[r²SCAN+rVV10] amorphous GeO2, reaction Ge-O + HF → Ge-F + H-O of one molecule with one Ge-O bond, at one 1.73 Å bond picked for a low transition state, with the attacked Ge bonded to 4 O, and the leaving O to 2 Ge at an angle of 130° to the bond, in the product (remark: a learned potential made the glass; other bonds change too; the attacked bond doesn't fully break): distance from the attacked Ge to the leaving O = 1.84 Å, distance from the attacked Ge to the molecule's F = 2.15 Å, distance from the molecule's F to the transferred H = 2.09 Å, distance from the leaving O to the transferred H = 1.00 Å